formula	symmetry	case	functional	remark	result
rhombohedral TiBaO3	-	arsenic dopant on an oxygen site	r²SCAN with HSE06 band edges	a further charge may be stable; this method missed its lab check	highest stable charge state 7 e
AlInP2	P-4m2	hafnium dopant on an aluminum site	r²SCAN with HSE06 band edges	a further charge may be stable; this method missed its lab check	highest stable charge state 1 e; lowest stable charge state q 0.00 e
AlSb	F-43m	Ca on Al's site	DD-RSH-CAM	a charge may not be stable; this method missed its lab check	highest stable charge state 1 e
Dy2O3	Ia-3	Nb on Dy's site, on the 8a site with 6 O neighbours at a mean 2.28 Å	HSE06 hybrid DFT	-	highest stable charge state 2 e; lowest stable charge state q -1 e
cubic La2O3	-	copper interstitial defect	HSE06 hybrid DFT	a lower state may be missing; the carriers may be the host's own; a further charge may be stable; this method missed its lab check	highest stable charge state 3 e
cubic Y2O3	Ia-3	interstitial Ni	r²SCAN with HSE06 band edges	a lower state may be missing; the carriers may be the host's own; a charge may not be stable	highest stable charge state 4 e
ZnMgSe2	P-4m2	arsenic dopant on a zinc site, atomically ordered alloy	r²SCAN+rVV10 with HSE06 band edges	a charge may not be stable	highest stable charge state 2 e
Al2MgO4 spinel	-	silver dopant on a magnesium site	HSE06 hybrid DFT	-	highest stable charge state 2 e; lowest stable charge state q -1 e
Zn3MgSe4	P-43m	lithium dopant on a zinc site, atomically ordered alloy	DD-RSH-CAM	a lower state may be missing; a further charge may be stable; this method missed its lab check	highest stable charge state 1 e; lowest stable charge state q -1 e
Al8SbAs7	F-43m	niobium dopant on an aluminum site, ordered alloy, 16e, As×4 at 2.48 Å on average	r²SCAN with HSE06 band edges	a charge may not be stable	highest stable charge state 2 e
Ge4SeS3	P-1	Na on Ge's site, an ordered alloy, on the 2i site with 3 S neighbours at a mean 2.44 Å	DD-RSH-CAM	this method missed its lab check	highest stable charge state 0.00 e; lowest stable charge state q -1 e
zinc-blende BP	F-43m	interstitial K	DD-RSH-CAM	a lower state may be missing; the carriers may be the host's own; a further charge may be stable; this method missed its lab check	highest stable charge state 1 e
YAl3N4	Cm	Br on N's site, an ordered alloy, on the 2a site with 4 Al neighbours at a mean 2.02 Å	HSE06 hybrid DFT	a further charge may be stable; a lower state may be missing	highest stable charge state 2 e; lowest stable charge state q 0.00 e
tetragonal HfO2	-	erbium dopant on a hafnium site	r²SCAN with HSE06 band edges	this method missed its lab check	highest stable charge state 1 e; lowest stable charge state q -1 e
GaAl3P4	P-43m	C on Al's site, an ordered alloy	DD-RSH-CAM	this method missed its lab check	highest stable charge state 1 e; lowest stable charge state q -1 e
Al3InAs4	P-43m	carbon interstitial defect, atomically ordered alloy	DD-RSH-CAM	a lower state may be missing; this method missed its lab check	highest stable charge state 1 e
luzonite AlGa3As4	P-43m	boron interstitial defect, atomically ordered alloy	DD-RSH-CAM	a lower state may be missing; a charge may not be stable; the guest may have taken a host atom's site; a further charge may be stable; this method missed its lab check	highest stable charge state 3 e
wurtzite BeO	P63mc	bismuth dopant on a beryllium site	HSE06 hybrid DFT	a further charge may be stable	highest stable charge state 3 e; lowest stable charge state q -5 e
ZrHfO4	Cmmm	lithium dopant on a zirconium site	HSE06 hybrid DFT	-	highest stable charge state 3 e; lowest stable charge state q -3 e
ZnMgO2	Pmc21	iron dopant on a magnesium site, atomically ordered alloy	r²SCAN with HSE06 band edges	this method missed its lab check	highest stable charge state 1 e; lowest stable charge state q 0.00 e
Zn7MgSe8	F-43m	palladium dopant on a zinc site, chemically ordered alloy, 4b site, 4 Se neighbors, mean bond length 2.47 Å	r²SCAN with HSE06 band edges	-	highest stable charge state 1 e; lowest stable charge state q -1 e
Al7GaN8	Cm	strontium dopant on a gallium site, atomically ordered alloy	HSE06 hybrid DFT	a charge may not be stable; a lower state may be missing; a further charge may be stable; not checked against measurements	highest stable charge state 2 e
1T-HfS2	P-3m1	Ir on Hf's site	r²SCAN+rVV10 with HSE06 band edges	a further charge may be stable	highest stable charge state 0.00 e; lowest stable charge state q -1 e
cubic CeO2	-	vanadium dopant on a cerium site	HSE06 hybrid DFT	a further charge may be stable; this method missed its lab check	highest stable charge state 2 e; lowest stable charge state q -1 e
Al4Sb3As	P-43m	ruthenium dopant on an aluminum site, atomically ordered alloy	r²SCAN+rVV10 with HSE06 band edges	-	highest stable charge state 1 e; lowest stable charge state q -1 e
orthorhombic Sb2Se3	Pnma	Cd on Sb's site, on the 4c site with 6 Se neighbours at a mean 2.95 Å	HSE06 hybrid DFT	not checked against measurements	highest stable charge state 1 e; lowest stable charge state q -1 e
zinc-blende ZnS	-	indium dopant on a zinc site	HSE06 hybrid DFT	a lower state may be missing; a further charge may be stable; this method missed its lab check	highest stable charge state 1 e; lowest stable charge state q -1 e
cubic BAs	-	silver dopant on a boron site	HSE06 hybrid DFT	-	highest stable charge state 1 e; lowest stable charge state q -2 e
GaAlSb2	P-4m2	Pb on Al's site, an ordered alloy	HSE06 hybrid DFT	this method missed its lab check	highest stable charge state 1 e; lowest stable charge state q 0.00 e
PbZrO3	Pbam	K on Pb's site, on the 4h site with 8 O neighbours at a mean 2.73 Å	DD-RSH-CAM	a further charge may be stable; this method missed its lab check	highest stable charge state 1 e; lowest stable charge state q -1 e
ZnTe	F-43m	iron interstitial defect	r²SCAN+rVV10 with HSE06 band edges	a lower state may be missing; a charge may not be stable	highest stable charge state 2 e
monoclinic As2Se3	P21/c	gold dopant on an arsenic site, 4e Wyckoff site, 3 Se neighbours, mean distance 2.43 Å	DD-RSH-CAM	a further charge may be stable	highest stable charge state 2 e; lowest stable charge state q -2 e